{"formula": "Ga4NPAs2", "sg": "P-4m2", "xc": "PET-OMAD-S (machine-learned potential)", "average volume per atom [Å^3/atom]": 18.7}